Calculated properties

- L12 TiIr3 (Pm-3m, cubic), substitutional Ag impurity at the Ir site, site fraction 1/24: r²SCAN N(E) within ~0.4 eV of E_F 0.672 states/eV per atom
- La2CuGa4Al3 (C222, orthorhombic), substitutional Sn impurity at the Ga site (site 2 of 3), site fraction 1/12: BLYP N(E) within ~0.4 eV of E_F 0.357 states/eV per atom
- RuO2 (P42/mnm, tetragonal), substitutional Se impurity at the O site, site fraction 1/16: r²SCAN N(E) within ~0.4 eV of E_F 0.585 states/eV per atom
- ordered Hf1.5Zr0.5Ni3 (Cm, monoclinic): N12 N(E) within ~0.4 eV of E_F 0.939 states/eV per atom, enthalpy of mixing ΔH_mix from the Cmce end members Zr2Ni3 and Hf2Ni3 -0.164 meV per atom